bond scission of adsorbed AlBr₂ that gives AlBr* and Br* on tungsten (110) by harmonic transition-state theory on RPBE//rev-vdW-DF2 (remark: the barrier may be far too high, as the path may not begin at the reactant's lowest pose; the path may not begin at the reactant's pose; the saddle is mainly another motion than the bond's breaking) → log10 of the backward rate constant in s⁻¹ (300 °C, per site at unit coverages) 3.6
the reaction SiH2I* → SiHI* + H* on Co/Si-terminated CoSi(100) by harmonic transition-state theory on rev-vdW-DF2 (remark: this method missed its lab check on barriers; a bond is so stretched that an adsorbate may be little more than its pieces) → log10 of the backward rate constant in s⁻¹ (300 °C, per site at unit coverages) 12.3
reaction Ir(C2H4)(Cp)* → Ir(C2H4)* + (Cp)* on Ir(211) by harmonic transition-state theory on rev-vdW-DF2 (remark: this method missed its lab check on barriers; no saddle, as the path falls straight to the products) → log10 of the backward rate constant in s⁻¹ (300 °C, per site at unit coverages) 3.3
*RhF₆ + *Zn → *RhF₅ + *ZnF on Rh(111) by harmonic transition-state theory on rev-vdW-DF2 (remark: this method missed its lab check on barriers; the path may rise further; only an estimate, as no saddle converged) → log10 of the backward rate constant in s⁻¹ (300 °C, per site at unit coverages) -3.3
the reaction Ti(CH3)Cl3* + AlH3* → Ti(CH3)Cl2* + AlH3Cl* on Al-terminated γ-TiAl(110) by harmonic transition-state theory on rev-vdW-DF2 (remark: this method missed its lab check on barriers; a bond is so stretched that an adsorbate may be little more than its pieces) → log10 of the backward rate constant in s⁻¹ (300 °C, per site at unit coverages) 1.6
CH₃C(CH₃)NC(ads) → CH₃C(CH₂)NC(ads) + H(ads) on NiSi(111) with mixed Ni/Si termination by harmonic transition-state theory on optB88-vdW//rev-vdW-DF2 (remark: the same calculation in rev-vdW-DF2 missed its lab check on barriers; the surface itself rearranges) → log10 of the backward rate constant in s⁻¹ (300 °C, per site at unit coverages) -0.4
surface reaction CH₃CH₂OH(ad) → CH₃CH₂O(ad) + H(ad) on ethylbenzene-modified Ru(0001) (1.3 molecules nm⁻²), 1.59 nm² cell, PhEt: ethylbenzene by harmonic transition-state theory on RPBE//rev-vdW-DF2 → log10 of the backward rate constant in s⁻¹ (300 °C, per site at unit coverages) 2.2
reaction TiF4* + SiI3* → TiF3* + SiFI3* on Si-terminated C49-TiSi2(021) (axes a < c < b) by harmonic transition-state theory on r²SCAN+rVV10//rev-vdW-DF2 (remark: the same calculation in rev-vdW-DF2 missed its lab check on barriers; the surface itself rearranges; further bonds break past the saddle) → log10 of the backward rate constant in s⁻¹ (300 °C, per site at unit coverages) 9.4